{"compound": "the intermediate in the aqueous cleavage of the Si-O bond of Si(OH)3-OPO(OH)2 (a cluster model of phosphosilicate glass) by HF", "system": "3 further explicit waters, etchant at 1 mol/L, associative path; at this point: adduct", "method": "ωB97M-V/SMD//B3LYP-D4", "Wiberg bond index (WBI) for the Si-O bond to the departing group": 0.48, "IAO charge on the central Si atom [e]": 1.93, "leaving-oxygen IAO charge [e]": -0.99, "WBI(Si–F, new bond)": 0.50}
{"compound": "first intermediate in the aqueous cleavage of the Si-O bond of Si(OH)-O at a corner of the cage Si4O6, whose other corners bear H (a cluster model of SiO2) by water", "system": "3 further explicit waters, in pure water, associative path; at this point: adduct", "method": "ωB97M-V/SMD//B3LYP-D4", "Wiberg bond index (WBI) for the Si-O bond to the departing group": 0.64, "IAO charge on the central Si atom [e]": 1.87, "leaving-oxygen IAO charge [e]": -1.02}
{"compound": "second transition state in the aqueous cleavage of the Si-O bond of Si(OH)3-OZr(OH)3 (a cluster model of a silicate of Zr) by water", "system": "3 further explicit waters, in pure water, associative path; at this point: Si-O breaks", "method": "ωB97M-V/SMD//B3LYP-D4", "Wiberg bond index (WBI) for the Si-O bond to the departing group": 0.24, "IAO charge on the central Si atom [e]": 1.89, "leaving-oxygen IAO charge [e]": -0.84}
{"compound": "first TS on the Si–O cleavage pathway for water attack on the SiO₂ model cluster Si(OH)₂F-OSiH₃ in aqueous solution", "system": "3 further explicit waters, in pure water, associative path; at this point: Si-O forms", "method": "ωB97M-V/SMD//B3LYP-D4", "Wiberg bond index (WBI) for the Si-O bond to the departing group": 0.69, "IAO charge on the central Si atom [e]": 1.94, "leaving-oxygen IAO charge [e]": -1.03, "Wiberg bond index of the forming Si–O bond": 0.23}
{"compound": "transition state in the aqueous cleavage of the Si-O bond of SiH3-OSiH3 (a cluster model of hydrogen silsesquioxane) by H3PO4", "system": "3 further explicit waters, etchant at 1 mol/L, direct path with no adduct; at this point: Si-O forms, Si-O breaks and 3 H transfers", "method": "ωB97M-V/SMD//B3LYP-D4", "Wiberg bond index (WBI) for the Si-O bond to the departing group": 0.50, "IAO charge on the central Si atom [e]": 0.98, "leaving-oxygen IAO charge [e]": -1.01, "Wiberg bond index of the forming Si–O bond": 0.35}
{"compound": "first intermediate in the aqueous cleavage of the Si-O bond of Si(NHSiH3)2(OH)-OSiH3 (a cluster model of silicon oxynitride) by H3PO4", "system": "3 further explicit waters, etchant at 1 mol/L, associative path; at this point: adduct", "method": "ωB97M-V/SMD//B3LYP-D4", "Wiberg bond index (WBI) for the Si-O bond to the departing group": 0.63, "IAO charge on the central Si atom [e]": 1.79, "leaving-oxygen IAO charge [e]": -1.00}
{"compound": "third transition state in the aqueous cleavage of the Si-O bond of Si(OSiH3)2F-OSiH3 (a cluster model of SiO2) by HF with acetic acid", "system": "3 further explicit waters, etchant at 1 mol/L, its parts already together, associative path; at this point: Si-O breaks", "method": "ωB97M-V/SMD//B3LYP-D4", "Wiberg bond index (WBI) for the Si-O bond to the departing group": 0.20, "IAO charge on the central Si atom [e]": 2.00, "leaving-oxygen IAO charge [e]": -0.87}
{"compound": "the first intermediate in the aqueous cleavage of the Si-O bond of SiF3-OSiH3 (a cluster model of SiO2) by water (helped by H3PO4)", "system": "3 further explicit waters, etchant at 1 mol/L, associative path; at this point: adduct", "method": "ωB97M-V/SMD//B3LYP-D4", "Wiberg bond index (WBI) for the Si-O bond to the departing group": 0.66, "IAO charge on the central Si atom [e]": 2.02, "leaving-oxygen IAO charge [e]": -1.00}
{"compound": "first intermediate in the aqueous cleavage of the Si-O bond of Si(OH)2-O in the ring Si(OH)2O(SiH2O)4 (a cluster model of SiO2) by HF2⁻", "system": "3 further explicit waters, etchant at 1 mol/L, associative path; at this point: adduct", "method": "ωB97M-V/SMD//B3LYP-D4", "Wiberg bond index (WBI) for the Si-O bond to the departing group": 0.54, "IAO charge on the central Si atom [e]": 1.90, "leaving-oxygen IAO charge [e]": -1.00, "WBI(Si–F, new bond)": 0.46}
{"compound": "the third transition state in the aqueous cleavage of the Si-O bond of Si(OSiH3)2(OH)-OH (a cluster model of SiO2) by HF2⁻", "system": "3 further explicit waters, etchant at 1 mol/L, associative path; at this point: Si-O breaks", "method": "ωB97M-V/SMD//B3LYP-D4", "Wiberg bond index (WBI) for the Si-O bond to the departing group": 0.25, "IAO charge on the central Si atom [e]": 1.93, "leaving-oxygen IAO charge [e]": -0.73}
{"compound": "the second transition state in the aqueous cleavage of the Si-O bond of Si(OSiH3)(OH)2-OSiH3 (a cluster model of SiO2) by water (helped by HF)", "system": "3 further explicit waters, etchant at 1 mol/L, associative path; at this point: 3 H transfers", "method": "ωB97M-V/SMD//B3LYP-D4", "Wiberg bond index (WBI) for the Si-O bond to the departing group": 0.66, "IAO charge on the central Si atom [e]": 1.87, "leaving-oxygen IAO charge [e]": -1.01}
{"compound": "first transition state in the aqueous cleavage of the Si-O bond of Si(OH)2(O⁻)-OSiH3 (a cluster model of SiO2 in an alkali) by HF2⁻", "system": "3 further explicit waters, etchant at 1 mol/L, associative path; at this point: Si-F forms", "method": "ωB97M-V/SMD//B3LYP-D4", "remark": "continuum solvation is poor at so high a charge", "Wiberg bond index (WBI) for the Si-O bond to the departing group": 0.63, "IAO charge on the central Si atom [e]": 1.90, "leaving-oxygen IAO charge [e]": -1.04, "Wiberg bond index of the forming Si–F bond": 0.22}